Simulation summary

Q: What does ωB97M-V//r²SCAN+rVV10 with a CCSD(T) cluster correction give for the reaction O-AlCl2* + H2O + H2O → O-AlCl(OH)* + HCl + H2O (co-reactant's ligand exchange; following O-H* + AlCl3 → O-AlCl2* + HCl; the grafted Al is bonded to one O and one OH of the surface) on α-cristobalite SiO<sub>2</sub>(101) with 4.9 single Si-OH groups per nm² (1.63 nm² cell) (remark: not checked against measurements)?
A: The joint adsorption energy of the two molecules in the pre-reaction state, bound if negative is -1.48 eV, the E<sub>rxn</sub> (separated products vs. separated reactants) is 0.11 eV, the reaction energy to the adsorbed product state, referenced to the separated reactants, before desorption is -0.52 eV and the energy cost of releasing both volatile products from the surface into the gas phase is 0.63 eV.